First-principles data

At the LDA on r²SCAN+rVV10 geometries level, a wurtzite-phase Al0.67Sc0.33N(0001) layer between two platinum (111) contacts held at the same potential (8 cation planes thick, ordered alloy with zigzag chains of the rarer cation, fcc Pt strained to fit the film, abrupt single-domain model, with 2/3 N added for each outermost cation at its top interface, polarized toward the top interface) (remark: the same calculation in HSE06 missed its lab check) shows an n-type SBH (polarization away from the interface) of 1.46 eV, a Schottky barrier for electrons ΦBn (P toward the contact) of 1.83 eV, a hole barrier height for polarization directed away from the interface of 1.30 eV and a hole injection barrier at the electrode to which the polarization points of 0.93 eV.
According to DFT (PBEsol), interfacial Co in the Cu(111)/SiO2(0001) coincidence interface (crystalline SiO2, α-quartz structure, O-terminated) (solute coverage 1 atom per 0.66 nm², 4:1 coincidence cell, 0° rotation, SiO2 strained 2.8% and 2.8%) (remark: not checked against measurements; an idealized interface, with no sites tried inside the SiO2) has an impurity segregation energy from substitutional solution in bulk copper, energetically most favourable site (negative if bound) of -0.05 eV.
At the r²SCAN+rVV10 level, polar orthorhombic (Pca21) HfO2 with Y on 12.5% of the cation sites, Ti on 6.25% of the cation sites and compensating vacancies on 3.12% of the O sites (stress-free, one quasi-random Hf26Y4Ti2O62 cell) (remark: not checked against measurements; the polar phase is strongly distorted) shows an a of 5.200 Å, a b-axis length of 5.069 Å and a unit-cell edge c of 5.080 Å.
According to rev-vdW-DF2, CCH2CHC on O-precovered Ir(211) (3.7 O/nm²) (simulation cell of 1.09 nm² in the surface plane) has a net Bader charge of the adsorbate of -0.52 e, a work function shift upon adsorption of -0.50 eV and a highest-frequency harmonic mode of the adsorbate of 3048 cm⁻¹.
At the optB88-vdW//r²SCAN+rVV10 level, the reaction N-H* + Mo(NtBu)2(NMe2)2 → N-Mo(NtBu)2(NMe2)* + HNMe2 (Mo(NtBu)2(NMe2)2 = bis(tert-butylimido)bis(dimethylamido)molybdenum) at a full inhibitor layer of acetic acid (bound by AcOH + NH2* → C2H3O2* + NH3; 4.3 per nm²), less one molecule per cell, on amorphous Si3N4 surface with 4.3 NH2 nm⁻² and 4.3 NH nm⁻² (lateral cell area: 1.16 nm²) (remark: not checked against measurements; an unconfirmed saddle; its edge-sharing tetrahedra may be unusually reactive; one patch of a glass that a learned potential made; the slab has a lower form) shows an ETS − E(separated reactants) of 0.28 eV, a reaction barrier from the adsorbed state of 1.55 eV and a ΔE‡ shift of the TS level by the inhibitor (inhibited − uninhibited, best site on each) of 0.85 eV.
According to ωB97M-V//ωB97X-D3(BJ), gaseous SnMe2(dmp) (name: (3-dimethylaminopropyl)dimethyltin) (remark: not checked against measurements) has an adiabatic electron affinity (rearranged anion) of 1.53 eV.
According to optB86b-vdW on r²SCAN geometries, cobalt diffusion via vacancies in zirconium mononitride (ZrN) (Fm-3m, No. 225) (N-substitutional, in a pair with V_N, rich limits at Δμi = 0 or zero vacancy formation energy, whichever is reached first, without other compounds) (remark: the same calculation in r2SCAN missed its lab check; diffusion in real samples may be far faster) has a Zr-rich activation energy for diffusion via equilibrium vacancies of 2.93 eV and a N-rich activation energy for diffusion via equilibrium vacancies of 5.75 eV.
At the r2SCAN meta-GGA level, NiSi (Pnma) (MnP-type structure, axes b < a < c, in shear on (100) along [010], other stresses relaxed) shows a volume strain εV under 1.4% applied shear strain of 0.0 %, a volume strain εV under 3.5% applied shear strain of 0.1 %, a volume strain εV under 7% applied shear strain of 0.5 %, a volume strain εV under 10.5% applied shear strain of 1.1 %, a volume strain εV under 10.9% applied shear strain of 1.2 % and a volume strain εV under 11.4% applied shear strain of 1.1 %.